Calculated properties

When monolayer NbOBr$_{2}$ (NbOI$_{2}$ type) (biaxially strained by +2%, initialized in a polar state and then relaxed) is calculated with PBEsol in Quantum ESPRESSO on VASP's geometries (remark: not checked against measurements), the in-plane P_2D is 181 pC/m.

When monolayer GeS (SnS type) (biaxially strained by +2%, initialized in a polar state and then relaxed) is calculated with HSE06 on r²SCAN+rVV10 geometries (remark: not checked against measurements), the in-plane P_2D is 533 pC/m and the cation effective charge over the full polar displacement is 3.8 e.

We ran HSE06 on r²SCAN+rVV10 geometries on monolayer SnSe (SnS type) (under +2% uniaxial strain along the zigzag direction, armchair lattice constant fixed, relaxed from a polar initial structure) (remark: not checked against measurements) and found that its in-plane P_2D is 295 pC/m and its cation effective charge over the full polar displacement is 4.6 e.